[r2SCAN] Mn4CoNi3 (Fmm2) (remark: not the ground state; doubtful): bulk modulus B0 = 284 GPa
[r2SCAN] trigonal Mg₆Se₂STe₃ (#157): bulk modulus B0 = 44 GPa
[PET-OMat-S (machine-learned potential)] triclinic Zn₃CdHg₂S₆ (#1): bulk modulus B0 = 58 GPa
[PET-OMAD-S (machine-learned potential)] monoclinic ordered CsI₀.₅Br₁.₅ (#8): bulk modulus B0 = 9 GPa
[MACE-MPA-0 (machine-learned potential)] tetragonal Co₂Pt₃ (#139): bulk modulus B0 = 247 GPa
[MACE-MPA-0 (machine-learned potential)] cubic Ba₂FeBiO₆ (#225) (remark: not the ground state): bulk modulus B0 = 116 GPa
[r2SCAN] MgZn2S3 (Cmc21): bulk modulus B0 = 72 GPa
[PET-MAD-S 1.6 (machine-learned potential)] AgPd5Al9 (R3): bulk modulus B0 = 122 GPa
[PET-OMAD-S (machine-learned potential)] Zn2Sn2PSb3 (C2): bulk modulus B0 = 50 GPa
[SevenNet-0 (machine-learned potential)] orthorhombic Zr₄CN₂O (#65): bulk modulus B0 = 216 GPa
[PBEsol] rhombohedral FrRuF₆ (#166): bulk modulus B0 = 12 GPa
[rVV10] monoclinic MnNiS₄ (#12): bulk modulus B0 = 51 GPa
[PBEsol] ScZr2Ni2 (P4/mbm): bulk modulus B0 = 125 GPa
[PBEsol] tetragonal Fe₂NiGa (#139): bulk modulus B0 = 189 GPa
[PBEsol] tetragonal WPt₅Zn₄ (#123): bulk modulus B0 = 217 GPa
[PET-OMat-S (machine-learned potential)] orthorhombic SnSi₃Ge₄C₈ (#42): bulk modulus B0 = 171 GPa
[MACE-MPA-0 (machine-learned potential)] monoclinic SrOsO₃ (#12): bulk modulus B0 = 82 GPa
[MACE-MPA-0 (machine-learned potential)] tetragonal Cr₅Al (#123): bulk modulus B0 = 172 GPa
[PET-OMat-S (machine-learned potential)] orthorhombic HfTi₂Ru₂NiGa₂Al (#38): bulk modulus B0 = 149 GPa
[PBEsol] tetragonal Mg₃AuAg₂ (#123): bulk modulus B0 = 79 GPa
[PBEsol] tetragonal Sc₅Rh₄Sn (#123): bulk modulus B0 = 121 GPa
[MACE-MPA-0 (machine-learned potential)] triclinic RbSnSe₂S (#2): bulk modulus B0 = 15 GPa
[PET-OMat-S (machine-learned potential)] tetragonal W₅Ir₄Ni (#123): bulk modulus B0 = 304 GPa
[PET-OMat-S (machine-learned potential)] triclinic V₂Se₃ (#2) (remark: not the ground state): bulk modulus B0 = 33 GPa